Simulation summary

According to ωB97M(2) with measured sublimation enthalpies and rev-vdW-DF2's formation energy of the solid, TiI4(g) + 8 SiH3Cl(g) → TiSi2(s) + 4 SiCl2(g) + 2 SiI2(g) + 12 H2(g) (remark: the same calculation in ωB97M-V missed its lab check) has a ΔH<sub>r</sub> at 298 K of 8.22 eV.
According to binary-encounter-Bethe (BEB) theory on Hartree-Fock orbitals with an ωB97M-V threshold, gaseous MoO2(acac)2 (name: bis(acetylacetonato)dioxomolybdenum) (remark: not checked against measurements; Hartree-Fock's electronic state may differ from DFT's) has a total electron-impact ionization cross section Q<sub>ion</sub>(70 eV) of 31.9 Å², a total electron-impact ionization cross section Q<sub>ion</sub>(100 eV) of 32.3 Å², a total electron-impact ionization cross section Q<sub>ion</sub>(200 eV) of 27.0 Å², a total electron-impact ionization cross section Q<sub>ion</sub>(500 eV) of 16.5 Å² and a total electron-impact ionization cross section Q<sub>ion</sub>(1000 eV) of 10.2 Å².
According to DD-r2SCAN, N on O's site in cubic Sc2O3 (Ia-3) (in its lowest form at each charge) (remark: not checked against measurements) has a trap level E<sub>t</sub> − E<sub>v</sub> (2+/0) of 2.26 eV, a pressure coefficient of the (+2/0) charge transition level with respect to the valence band edge of -9 meV/GPa and a pressure coefficient of the energy separation from the (+2/0) level up to the CBM of 17 meV/GPa.
At the r2SCAN+rVV10 level, a Si atom (in Cl5Si2; bonded to 2 Cl and Si, and to O of the surface) of the adsorbed product of the step O-H* + Si2Cl6 → O-Si(SiCl3)Cl2* + HCl (SiCl3 = trichlorosilyl) on α-cristobalite SiO<sub>2</sub>(101) slab with single (Q3) silanols at a coverage of 4.9 nm⁻² (coverage 0.61 × 10¹⁴ cm⁻²) (remark: the product may have lower forms) shows a minimum bond distance r<sub>min</sub>(Si–Cl) of 2.02 Å, a longest Si–Cl bond length of 2.05 Å, a d_Si-Si of 2.34 Å, a Si–O bond length to the surface of 1.60 Å and a height z (z = 0 at the top heavy atom of the adsorbate-free surface) of 1.6 Å.
According to HSE06 at r2SCAN's lattice, C on O's site next to interstitial H in monoclinic HfO2 (P21/c) (charge +3, at a 3-fold site of O, C1 symmetry, local vibrational mode: the 2nd highest of 5, a bend or wag of H across its bond to C) has a harmonic wavenumber of 1314 cm-1.
According to r2SCAN+rVV10, polar orthorhombic (Pca21) ZrO<sub>2</sub> with Pb on 3.12% of the cation sites and compensating vacancies on 1.56% of the O sites (stress-free, Zr<sub>31</sub>PbO<sub>63</sub> SQS supercell, one configuration) has a crystal volume per cation-sublattice site of 34.08 Å³ and an average anion off-centring along the polar direction, relative to the fluorite sites of 0.286 Å.
At the r²SCAN level, a Si dangling bond (backed by two O and one Si) with added Cl near the interface of SiO2 on Si(110) (distance from interface 1 into the amorphous SiO<sub>2</sub>: 1.4 Å) (remark: one site in one model; the site was built around H, so may be tight; a lower structure may be missing; not checked against measurements) shows an energy change on passivation, with atoms exchanged with Cl<sub>2</sub> molecules and the Fermi level at the centre of the silicon band gap (negative if energy is released) of -2.91 eV and a reaction energy ΔE of defect + HCl → passivated defect + 1/2 H<sub>2</sub> (Fermi level at Si midgap, negative when exothermic) of -1.95 eV.
According to B3LYP-D4/C-PCM, the first intermediate in the aqueous cleavage of the Si-C bond of Si(OH)3-CH2SiH3 (a cluster model of SiC or SiCO) by acid hydrolysis with H3O⁺ (1 further explicit water, etchant at 1 mol/L, dissociative path; at this point: with the bond whole) has a Si–C distance to the leaving group of 2.109 Å.
At the HSE06 on r2SCAN+rVV10 geometries level, rock salt AlN with compensating vacancies on 2.08% of the cation sites and compensating vacancies on 2.08% of the N sites (Al<sub>47</sub>N<sub>47</sub> cell at its equilibrium lattice parameters) (remark: the same calculation in r2SCAN+rVV10 missed its lab check) shows an energy above the wurtzite phase of 235.7 meV per formula unit.
According to HSE06, Au on Si's site next to C on Si's site in diamond cubic Si (Fd-3m) (charge -1, spin 1, about C3v symmetry, nucleus: Si with 4 Si at 2.35 to 2.38 Å, 5.51 Å from the atom with the most spin, mean of 3 alike) (remark: the isotropic part lacks core polarization) has a ²⁹Si A-tensor principal component of least magnitude of -4.01 MHz, a median-magnitude eigenvalue of A(²⁹Si) of -4.02 MHz and a ²⁹Si principal hyperfine coupling constant of largest magnitude of -5.51 MHz.
At the HISS level, a Ga vacancy near the interface of amorphous HfO2 on amorphous InGa3Zn2O8 (3.0 Å into the amorphous InGa3Zn2O8 from interface 1) (remark: one site in one model; a metastable level in HSE06; includes a wider rearrangement of the stack; the same calculation in HSE06 missed its lab check) shows an ε(-1/-3) − E<sub>VBM</sub>, a-InGa<sub>3</sub>Zn<sub>2</sub>O<sub>8</sub> of 2.58 eV.
According to r2SCAN+rVV10, an M-phase (P21/c) Hf<sub>0.5</sub>Zr<sub>0.5</sub>O<sub>2</sub> (-111) film with 5 layers of metal ions and vacuum on both sides (Hf and Zr ordered on alternate planes, 1 peroxide-forming O added to each side of the 44 Å² slab cell) (remark: not checked against measurements) has a ⟨q<sub>Bader</sub>⟩ of cations in cation layer 1 (numbered from the higher-E<sub>vac</sub> side) of 2.63 e, a ⟨q<sub>Bader</sub>⟩ of cations in cation layer 2 (numbered from the higher-E<sub>vac</sub> side) of 2.67 e, a ⟨q<sub>Bader</sub>⟩ of cations in cation layer 3 (numbered from the higher-E<sub>vac</sub> side) of 2.66 e, a ⟨q<sub>Bader</sub>⟩ of cations in cation layer 4 (numbered from the higher-E<sub>vac</sub> side) of 2.67 e and a ⟨q<sub>Bader</sub>⟩ of cations in cation layer 5 (numbered from the higher-E<sub>vac</sub> side) of 2.63 e.
According to rev-vdW-DF2//r2SCAN+rVV10, the reaction O-H* + MoO2Br2 → O-MoO2Br* + HBr on amorphous MoO3 with 4.1 OH per nm² (a model of molybdenum's native oxide) (1.46 nm² cell) (remark: r2SCAN+rVV10 missed its lab check on barriers; from a constrained structure, not a true saddle; one patch of a glass that a learned potential made) has a ΔE‡ (from the adsorbed state) of 0.95 eV and a TS energy relative to separated reactants of 0.15 eV.
At the r2SCAN+rVV10 level, the reaction Si-C + H2O → Si-OH + H-C of one molecule with one Si-C bond in hydrogenated amorphous silicon carbonitride (a-SiCN:H, 21 at.% H, Si<sub>46</sub>N<sub>32</sub>C<sub>26</sub>H<sub>28</sub> cell) (at one 1.91 Å bond picked for a low product, with the attacked Si bonded to 2 N and 2 C, and the leaving C to 1 H and 3 Si at angles of 84°, 114° and 122° to the bond, in the product) (remark: the glass is a bond-switching model) shows an interatomic distance from the attacked Si center to the leaving-group C of 3.23 Å, an internuclear distance r between the attacked silicon and the oxygen of the attacking molecule of 1.67 Å, a distance d(O–H) between the molecule's O and the H being transferred of 2.12 Å and a distance between the leaving C and the transferred H of 1.08 Å.
At the PBE0-D3(BJ)//ωB97X-D3(BJ) level, the gas-phase dissociative electron attachment e⁻ + BMe(PH3) → B(PH3) + CH3⁻ (remark: not checked against measurements; a ground state's spin is unsure) shows a thermochemical threshold E<sub>th</sub>(0 K) of 3.97 eV.
At the HSE06//r2SCAN+rVV10 level, the reaction O(surface) + 2 HCl(g) → 2 Cl(surface) + H2O(g) on a-TiO<sub>2</sub>(101) (a = anatase), initially bare, with 5.2 O per nm² each replaced by 2 Cl (1.16 nm² supercell) (remark: not checked against measurements) shows an average ΔE of reaction over the coverage range from zero to the present coverage of -0.35 eV and a ΔE<sub>r</sub> averaged over the coverage interval starting at 3.4 nm⁻² and ending at this coverage of 0.10 eV.
According to LDA, a (111)-oriented SrTiO<sub>3</sub>/LaAlO<sub>3</sub> perovskite superlattice (2 and 2 cation planes in turn, stress-free, space group P1, pseudocubic axes a ≤ b ≤ c, single domain at 0 K and fixed strain) (remark: the same calculation in r2SCAN+rVV10 missed its lab check; functionals give different space groups; the cell is polar, so this may be a frozen ferroelectric's response; omits the quantum motion that keeps real SrTiO3 non-polar) has an isotropic average of the static dielectric tensor of 41.1, an ε<sub>⊥</sub>(ω = 0) normal to the layers of 41.5, an ε<sub>s</sub> along a of 40.6, an ε<sub>b</sub>(0) of 40.6 and a static relative permittivity along the c axis of 42.1.
According to r²SCAN, Ga on Ge's site next to a vacancy of O in rutile GeO2 (P42/mnm) (charge +1) (remark: such values missed their lab check) has an initial-state O 1s BE shift vs. pristine bulk (one atom, 4.7 Å from defect center) of 0.81 eV.
At the HSE06 on r2SCAN geometries level, a Ga atom (bonded to 5 O at 1.83 to 2.21 Å) in amorphous phase of InGaZnO<sub>4</sub> (3 K/ps quench) (melt-quench model no. 1, without defects) (remark: such values missed their lab check; a learned potential made the glass) shows a ⁷¹Ga quadrupole coupling C_Q (eQV_zz/h) of -13.7 MHz.
According to LAK on r2SCAN geometries, an O atom (bonded to 2 In and 1 Ga; 2.84 Å from the defect) at an O vacancy (charge +2; the missing O was bonded to 3 Ga; nearest metals Ga at 1.8 Å, Ga at 2.1 Å, Ga at 2.3 Å, In at 2.8 Å and Ga at 3.3 Å) in amorphous InGaZnO_x (In/Ga/Zn molar ratio 1/4/1) (remark: such values missed their lab check; a learned potential made the glass; includes a lasting rearrangement of the glass) has a ¹⁷O quadrupole coupling C_Q (eQV_zz/h) of 5.38 MHz.
At the HSE06 level, a silicon dangling bond back-bonded to three silicon atoms near the interface of Si<sub>2</sub>N<sub>2</sub>O with Si(001) (1.0 Å into the Si from interface 2, total charge 0, reaction: Si• + HF → Si-F + H) (remark: one path at one site in one model; the released atom ends up bonded, not free; an end point may not be fully relaxed; not checked against measurements) shows a ΔE<sub>rxn</sub> of -0.45 eV.
At the optB88-vdW//rev-vdW-DF2 level, the Ti(NH<sub>2</sub>)F<sub>2</sub>* fragmentation step giving TiF<sub>2</sub>* + NH<sub>2</sub>* on a TiN(100) slab with an N/Ti mixed termination (remark: the same calculation in rev-vdW-DF2 missed its lab check) shows an activation barrier relative to the adsorbed reactant of 1.26 eV.
According to CCSD(T)//ωB97X-D3(BJ), the gas-phase dissociation TeMe(NCO) → TeMe + NCO (remark: not checked against measurements) has a bond dissociation energy (BDE) at 0 K of 2.58 eV.
According to DD-RSH-CAM, Li substituting for W (Li<sub>W</sub>) in 2H-tungsten diselenide has a Li–Se nearest-neighbour bond length for charge 0 of 2.55 Å, a Li off-site displacement, q = 0 of 0.15 Å, a Li–Se nearest-neighbour bond length for charge -2 of 2.56 Å and a Li off-site displacement, q = -2 of 0.07 Å.
According to PBE0-D4//rev-vdW-DF2, GeI<sub>4</sub> as a crystalline solid (molecular crystal, space group Pa-3, 8 formula units per primitive cell, hypothetical packing copied from the Si analogue) (remark: the same calculation in rev-vdW-DF2 missed its lab check on differences between like compounds; melting and decomposition are ignored; the crystal's vibrations may need more k-points) has a log10 of the vapor pressure in Pa at 25 °C of -3.4, a log10 of the vapor pressure in Pa at 75 °C of -1.0, a log10 of the vapor pressure in Pa at 125 °C of 0.8, a log10 of the vapor pressure in Pa at 175 °C of 2.2 and a temperature for a sublimation pressure of 1 Torr of 446 K.
At the r2SCAN+rVV10//rev-vdW-DF2 level, H<sub>2</sub>O* → OH* + H* on Mo(110) already carrying 10.7 × 10¹⁴ F adatoms/cm² (supercell area of 1.12 nm²) (remark: not checked against measurements; the layer has a lower arrangement that the search missed) shows a Δ<sub>r</sub>E for separately adsorbed species of -1.04 eV.
According to ωB97M-V//ωB97X-D3(BJ), the gas-phase dissociation ZnMe(CH2SiMe3)⁻ → Zn(CH2SiMe3) + CH3⁻ (remark: not checked against measurements; more diffuse functions might bind the anion more; the ion is at best metastable) has a D(0 K) of 2.74 eV.
According to rev-vdW-DF2 on r2SCAN+rVV10 geometries, the reaction Ti-O + H2O → Ti-OH + H-O of one molecule with one Ti-O bond in glassy TiSi<sub>2</sub>O<sub>6</sub> (attack on the Ti of an TiO4 unit at one 1.75 Å bond chosen for a low saddle point, leaving O shared by 2 Ti with a bridging angle of 99°) (remark: barely checked against measurements; a learned potential made the glass; other bonds change too; probably about 0.2 eV too low, to judge by coupled cluster on molecules; the search is unsure in glasses with a metal; the attacked bond doesn't fully break; counted from a lower form of the glass) has a TS energy (relative to the isolated molecule and bare glass) of -0.18 eV.
According to r²SCAN, tetragonal (P42/nmc) Hf0.5Zr0.5O2 with Co on 9.38% of the cation sites and compensating vacancies on 4.69% of the O sites (stress-free, one quasi-random Zr15Hf14Co3O61 cell) (remark: the same calculation in r2SCAN+rVV10 missed its lab check) has a relative energy with respect to the ferroelectric Pca2_1 phase of -20.8 meV per formula unit.
According to r²SCAN, Mn at the Rh(111)‖3C-SiC(111) coincidence interface, SiC being Si-terminated (areal solute density 1/0.75 nm⁻², commensurate 4:3 surface cells, θ = 30°, ε(SiC) = 0.7%, 0.7%) (remark: this method missed its lab check; an idealized interface, with no sites tried inside the SiC; the conductor would break within itself first; includes a transfer of charge that parted faces wouldn't have) has a free-surface minus interface segregation energy per solute atom (Rice-Wang, negative = embrittling), with the solute on the SiC fracture surface of 0.92 eV and a change in work of separation per unit area, solute on the SiC fracture surface of 0.20 J/m^2.
At the optB88-vdW//rev-vdW-DF2 level, the reaction CHCHCH* + O* → CHCHC* + OH* on the Rh(211) surface (remark: the same calculation in rev-vdW-DF2 missed its lab check) shows an E<sub>a</sub> relative to separately adsorbed reactants of 1.13 eV.
According to r2SCAN-D4//ωB97X-D3(BJ), the dissociation of AlFCl2 into AlCl2 and F in the gas phase (remark: not checked against measurements) has a bond dissociation energy (BDE) at 0 K of 6.46 eV.